Computed values

Calculations on Ta2AlC MAX phase [P63/mmc] with HSE12s yield a density of states within about 0.4 eV of the Fermi level of 0.257 states/eV per atom. With r2SCAN+rVV10, we obtain for the point defect As_Co in Co₂HfSi₂ [I4/mmm] (1 in every 10 substituted) a density of states within about 0.4 eV of the Fermi level of 0.509 states/eV per atom. Calculations on the (1 1 0) Ti₆N₅ surface [C2/m] (thickness t = 12.8 Å) with HISS yield a work function of 3.17 eV. Calculations on Bi₂Te₃SeCl₈ [P1] with r2SCAN+D3(BJ) yield a hole mass (harmonic mean over directions) of 1.488 m_e and an energy of mixing from BiTe2Cl4 and BiSe2Cl4 in the P-1 structure of -7.275 meV/atom. With PBEsol+SOC, we obtain for NdBi₂O₄I [P4/mmm] a computed band gap of 0.00 eV. With PBEsol, we obtain for the point defect Ag_Pd in BaPd₂Al₃ [Cmcm] (1 in every 8 substituted) a density of states within about 0.4 eV of the Fermi level of 0.430 states/eV per atom. Calculations on Li2Al2Se3S [C2] with PBEsol yield a hole mass (harmonic mean over directions) of 0.596 m_e and an energy of mixing from LiAlS2 and LiAlSe2 in the I-42d structure of 2.696 meV/atom. With r2SCAN, we obtain for Sr substituting for Ca in Ca2AgGa6Sn [C222] (1 in 6) a density of states within about 0.4 eV of the Fermi level of 0.224 states/eV per atom. Calculations on a neutral Ta-on-Si antisite in Ta3Si2 [P4/mbm] (30-atom cell) with PBEsol yield a density of states within about 0.4 eV of the Fermi level of 0.517 states/eV per atom. With r2SCAN, we obtain for the (1 1 0) Y₃RuAu₂ surface [P4/mmm] (thickness t = 9.8 Å) a surface energy of 1.24 J/m2. Calculations on the point defect P_Se (site 2 of 6) in In₃AlSe₆ [Cm] (1 in every 18 substituted) with HSE06+D3(BJ) yield a computed widest gap near the Fermi level of 0.752 eV, a computed gap between filled and empty levels of 0.752 eV, a net spin moment of the cell of 1 μB and a largest spin moment on one atom of 0.353 μB. Calculations on the (0 1 0) CsHgBrI₂ surface [P2₁/m] (thickness t = 10.1 Å) with LDA yield an electron affinity of 4.07 eV. Calculations on the neutral point defect Tiᵢ in ScHf₂Zr₄Ti [P4/mmm] (supercell of 32 atoms) with r2SCAN+SOC yield a density of states within about 0.4 eV of the Fermi level of 1.383 states/eV per atom. With HSE06, we obtain for K at the Ti position in ilmenite NiO₃Ti (1/8 substitution) (remark: not the ground state) a computed gap between filled and empty levels of 1.917 eV, a net spin moment of the cell of 13 μB and a largest spin moment on one atom of 1.744 μB. Calculations on the neutral point defect V_P (next to 2 Os and 2 P) in α-OsP₄ (P-rich limit, 30-atom supercell) with TM (remark: doubtful: it includes the strain energy of another functional's geometry) yield a defect formation energy of 3.62 eV. With HSE06, we obtain for the point defect Na_K in KSnF₃ [P2₁/m] (1 in every 6 substituted) a computed widest gap near the Fermi level of 4.548 eV and a computed gap between filled and empty levels of 4.548 eV. With PBEsol, we obtain for Co₅Ni₄CuAg₂ [Cm] (remark: doubtful: the cells may differ in a second way, such as a distortion that only some of them made, so their differences needn't come from the stated change) an energy of mixing from Co5Ni4Cu3 and Co5Ni4Ag3 in the Cm structure of 32.83 meV/atom. Calculations on Hf6Zr2C4N [C2/m] with PET-MAD-S 1.6 (machine-learned potential) yield a transverse speed of sound in a polycrystal of 3.154 km/s and an elastic Debye temperature of 418.0 K. Calculations on the point defect F_O (site 2 of 8) in Hf₃ZrO₈ [Pm] (1 in every 16 substituted) with PBEsol yield a substitution energy of 1.13 eV. Calculations on the (101) surface of Mg2Y3Sc [P4/mmm] (10.4 Å film) with v2-sregTM yield a work function of 3.36 eV. With PBEsol, we obtain for Nb3Cu2 [I4/mmm] an elastic constant C33 of 294.8 GPa, an elastic constant C44 of 59.14 GPa, a Poisson's ratio (Hill average) of 0.341, a longitudinal speed of sound in a polycrystal of 5.415 km/s, a transverse speed of sound in a polycrystal of 2.657 km/s and an elastic Debye temperature of 357.9 K. With PET-OMAD-S (machine-learned potential), we obtain for the point defect Ba_La (12-fold site) in La₂Sn₅ [P2/m] (1 in every 8 substituted) a substitution energy of 0.69 eV. With WC, we obtain for Co3Al4 [R-3m] a computed band gap of 0.00 eV. Calculations on the neutral point defect V_Y in Ca₂Y₂Au₃ [R-3m] (supercell of 28 atoms) with MVS yield a density of states within about 0.4 eV of the Fermi level of 0.732 states/eV per atom. With HISS, we obtain for the (11-20) Hg₃ZnTe₄ surface [R3m] (thickness t = 11.3 Å) a computed band gap of 1.51 eV. Calculations on the (0 0 1) CaMgGe surface [P4/nmm] (thickness t = 14.6 Å) with BEEF-vdW yield an electron affinity of 2.40 eV. With HSE06, we obtain for the neutral point defect V_Ge (site 2 of 2) in SnGe₅N₈ [I-4] (28-atom cell, chemical potentials of the pure elements) (remark: doubtful: it includes the strain energy of another functional's geometry) a defect formation energy of 7.84 eV. With PBEsol, we obtain for the (100) surface of HfPt2Cu [I4/mmm] (7.9 Å film) a density of states within about 0.2 eV of the Fermi level of 0.848 states/eV per atom. With r2SCAN, we obtain for the point defect P_Se in Hg₄SeTe₃ [Pmn2₁] (1 in every 4 substituted) a lattice constant a of 9.092 Å, a lattice constant b of 7.868 Å, a lattice constant c of 7.508 Å, a mean distance from the doped site to its 4 nearest neighbours of 2.475 Å and a change in volume per atom of -1.278 %. With optPBE-vdW, we obtain for the neutral point defect Co_Ge in TiMnCoGe [F-43m] (supercell of 32 atoms) (remark: doubtful: the moment doesn't fit the electron count, so bands are partly filled on this k-mesh) a net spin moment of the cell of 4.778 μB and a largest spin moment on one atom of 1.835 μB. Calculations on the neutral point defect V_Se (site 3 of 3) in HfSn₂Se₆ [P-3m1] (36-atom cell, chemical potentials of the pure elements) with PET-OMat-S+D3(BJ) (machine-learned potential) yield a defect formation energy of 1.45 eV. Calculations on the point defect Cr_Mn in MnIr₂Co [P4/mmm] (1 in every 8 substituted) with BEEF-vdW (remark: doubtful) yield a density of states within about 0.4 eV of the Fermi level of 1.169 states/eV per atom, a spin polarisation near the Fermi level of 44.48 %, a net spin moment of the cell of 14.53 μB and a largest spin moment on one atom of 2.937 μB.